Computed values

Ba3NiO4 in R-3c by SCAN+rVV10 -> maximum local spin moment 1.361 μ_B
hexagonal ZrPtSi(10-10) slab in P63mc, #186, 7.3 Å thin film by r2SCAN -> mean nearest-neighbour (NN) spacing 2.540 Å, slab thickness between the outermost nuclei 5.841 Å, smallest interatomic separation 2.367 Å
monoclinic Ba2SrCaSe4 in P2/m, #10, As replacing Se (next to 3 Ba, 2 Ca and 1 Sr), 1/24 substitution by PET-OMat-S+D3(BJ) (machine-learned potential) -> substitution energy E_sub 2.6 eV
tetragonal Ti2MoAu in P4/mmm, #123 by PBEsol -> Debye temperature (elastic) 290.3 K
Ir2CuZn5 in I4/mmm by r2SCAN (remark: doubtful) -> DOS within ~0.4 eV of EF 0.324 states/eV per atom
orthorhombic Al2B3As3Sb2(010) slab in Imm2, #44, 7.5 Å thin film by HLE17 (remark: doubtful: the cells may differ in a second way, such as a distortion that only some of them made, so their differences needn't come from the stated change) -> workfunction 5.3 eV
Co2Pd3Ni4 in C2/m, (001) surface, 11.0 Å film by HSE06 -> DOS within ~0.2 eV of EF 0.261 states/eV per atom, near-EF spin polarization -24.27 %, maximum local spin moment 2.438 μ_B
nevskite (BiSe), Cd replacing Bi (site 2 of 3), 1/18 substitution by LDA -> calculated energy gap between occupied and unoccupied states 0.000 eV